First-principles data

We ran SevenNet-0+D3(BJ) (machine-learned potential) on the monoclinic GaIn2As3 (010) surface (Cc) (6.3 Å slab) and found that its E_surf is 0.67 J/m^2. We ran PBE on the (10-10) surface of WMoC2 (P-3m1) (10.1 Å film) and found that its E_surf is 2.29 J/m^2. We ran LDA on the orthorhombic PdPtGeSi (100) surface (Pmn21) (7.2 Å slab) (remark: doubtful: it includes the strain energy of another functional's geometry) and found that its E_surf is 1.56 J/m^2. When the (11-20) surface of InGaAsSb (P3m1) (8.5 Å film) is calculated with LDA, the E_surf is 0.39 J/m^2. We ran PET-MAD-S 1.6 (machine-learned potential) on the wurtzite aluminum arsenide (10-10) surface (P63mc) (17.4 Å slab) and found that its E_surf is 0.75 J/m^2. We ran revPBE on the (100) surface of tetragonal ZrOS (P4/nmm) (10.7 Å film) (remark: doubtful: it includes the strain energy of another functional's geometry) and found that its E_surf is 0.58 J/m^2. We ran rev-vdW-DF2 on the orthorhombic Pd2GeSi (100) surface (Pmn21) (6.9 Å slab) (remark: doubtful: it includes the strain energy of another functional's geometry) and found that its E_surf is 1.42 J/m^2. Experimentally, SiO2 (amorphous) has a mean surface energy of 0.26 J/m² (siloxane (Si-O-Si) surface). We ran r2SCAN on the α-cristobalite silicon dioxide (100) surface (P41212) (7.6 Å slab) and found that its E_surf is 0.65 J/m^2. We ran MACE-MPA-0 (machine-learned potential) on the orthorhombic AlAu (001) surface (Pnma) (12.5 Å slab) and found that its E_surf is 1.00 J/m^2. We ran PET-OMat-S (machine-learned potential) on the orthorhombic yttrium niobate (010) surface (Imm2) (9.9 Å slab) and found that its E_surf is 0.77 J/m^2. When the B2 CoFe (110) surface (7.9 Å slab) is calculated with MEAM (force field), the E_surf is 2.46 J/m^2. We ran PET-OMat-S (machine-learned potential) on the cubic AlGaCu (110) surface (F-43m) (6.1 Å slab) and found that its E_surf is 1.05 J/m^2. We ran MACE-MPA-0 (machine-learned potential) on the (10-10) face of palladosilicide (palladium silicide) (5.7 Å slab) and found that its E_surf is 1.40 J/m^2. We ran PET-OMAD-S (machine-learned potential) on the rhombohedral sodium yttrium sulfide (11-20) surface (R-3m) (8.0 Å slab) and found that its E_surf is 0.86 J/m^2. When the rhombohedral AlScY2O6 (11-20) surface (R-3) (5.5 Å slab) is calculated with LDA (remark: doubtful: it includes the strain energy of another functional's geometry), the E_surf is 1.37 J/m^2. When the hexagonal indium(III) nitride (11-20) surface (5.4 Å slab) is calculated with MACE-MPA-0 (machine-learned potential), the E_surf is 1.38 J/m^2.